First-principles data

a Si vacancy near the interface of SiO2 on 4H-SiC(11-20), 2.3 Å into the 4H-SiC from interface 1 | HSE06 hybrid DFT (remark: one site in one model; this method missed its lab check) | transition level above valence band of 4H-SiC (-2/-3): 3.10 eV